ωB97M-V//ωB97X-D3(BJ) predicts that the gas-phase dissociation Ta(NtBu)Br2 → TaBr2 + NtBu (remark: not checked against measurements; a ground state's spin is unsure) has a bond cleavage energy at 0 K of 6.17 eV.
PBE0-D3(BJ)//ωB97X-D3(BJ) predicts that the gas-phase dissociation InMe3(SMe2) → InMe3 + Me2S (remark: not checked against measurements) has a bond cleavage energy at 0 K of 0.57 eV.
r2SCAN-D4//ωB97X-D3(BJ) predicts that the unimolecular gas-phase decomposition of WF$_{2}$(OH) to WF$_{2}$ + OH (remark: not checked against measurements; a ground state's spin is unsure) has a bond cleavage energy at 0 K of 4.74 eV.
r2SCAN-D4//ωB97X-D3(BJ) gives the unimolecular gas-phase decomposition of SiF$_{3}$(SH) to SiF$_{3}$ + SH (remark: not checked against measurements) a bond cleavage energy at 0 K of 3.97 eV.